Computed values

Crystal; Space group; Functional; Unscreened plasma frequency [eV]; Fermi-surface rms average of v_F [×10⁵ m/s]; ρ_0λ product [×10⁻¹⁶ Ω m²]; Minimum plasma frequency [eV]; Drude plasma energy (maximum over directions) [eV]; ρ × λ (best axis) [×10⁻¹⁶ Ω m²]
Zr6C2ON3; C2/m; r2SCAN meta-GGA; 4.88; 7.03; 15.4; 3.93; 6.09; 10.2